Simulation summary

DD-PBE0 on HSE06 geometries run on Si, substitutional Mn atom, charge +1, spin 1, about Td symmetry, nucleus: Si with 4 Si at 2.36 Å, 5.95 Å from the atom with the most spin, mean of 12 alike (remark: may be spin-contaminated) finished: net spin within the atom's Voronoi cell = -0.019 electrons